Calculated properties

At the PBE+D3 level, Hg7InS6Cl5 (P-1) shows an energy of formation of -0.51 eV/atom.

As measured, Os2Si3 (Pbcn) has a formation enthalpy of -49.5 kcal/mol (298 K). At the r²SCAN-L level, Os2Si3 (Pbcn) shows an energy of formation of -0.34 eV/atom.